MACE-MPA-0 (machine-learned potential) gives AuIn$_2$SnBi (P3m1) a heat of formation of -0.1 eV/atom.

HSE06 hybrid DFT predicts that Fr$_3$NaBrCl$_3$ (Amm2) has a heat of formation of -1.9 eV/atom.

DFT (PBEsol) gives Sc$_3$Pt (Cmcm) a heat of formation of -0.7 eV/atom.

r2SCAN meta-GGA predicts that Cd$_3$Be$_3$SSe$_5$ (Cm) has a heat of formation of -0.8 eV/atom.

r2SCAN meta-GGA predicts that Mg$_4$Pt$_3$In (P4/mmm) has a heat of formation of -0.7 eV/atom.

MACE-MPA-0 (machine-learned potential) gives La$_2$Co$_2$Ga (R$\bar{3}$m) a heat of formation of -0.3 eV/atom.

revTPSS gives BaSrCo2O6 (P-6m2) (remark: doubtful: it includes the strain energy of another functional's geometry) a heat of formation of -1.8 eV/atom.

WC gives CuSnCl$_3$ (Pm) (remark: doubtful: it includes the strain energy of another functional's geometry) a heat of formation of -0.8 eV/atom.